| Compound | Space group | Theory | Remark | Average volume per atom [Å3/atom] |
|---|---|---|---|---|
| YGaO3 | No. 167 | PW91 | - | 11.4 |
| RbBi2 | No. 141 | PET-MAD-S 1.6 (machine-learned potential) | doubtful | 36.9 |
| Zr3WO8 | No. 1 | PBEsol | - | 11.3 |
| Sr2SeS | No. 123 | MACE-MPA-0+D3(BJ) (machine-learned potential) | - | 28.5 |
| Ge3Si3P4As2 | Cm | PBE+D3(BJ) | - | 20.4 |
| GaAl2B3As6 | No. 8 | PET-OMat-S (machine-learned potential) | - | 18.4 |
| GaSb (gallium(III) antimonide) | - | MACE-MPA-0 (machine-learned potential) | - | 29.8 |
| Na3HF2 | No. 12 | PET-MAD-S 1.6 (machine-learned potential) | - | 12.5 |